First-principles data

Task: estimate the hybrid DFT (HSE06) result for the chlorine–tantalum complex (Cl$_{O}$–Ta$_{Zr}$) in monoclinic ZrO$_2$ (most stable configuration of each charge state) (remark: the supercell may bias an open shell's anisotropy; not checked against measurements).
Answer: formation energy change ΔE$_{form}$ of the defect in charge state 0 for a -1.5% hydrostatic change in cell volume 54 meV, formation energy change ΔE$_{form}$ of the defect in charge state 0 for a +1.5% hydrostatic change in cell volume -82 meV, change in defect formation energy at -2% biaxial strain in the (001) plane for charge state 0 438 meV, change in defect formation energy at +2% biaxial strain in the (001) plane for charge state 0 -401 meV, change in defect formation energy at -1% strain under uniaxial stress along [100], charge state 0 19 meV and change in defect formation energy at +1% strain under uniaxial stress along [100], charge state 0 -26 meV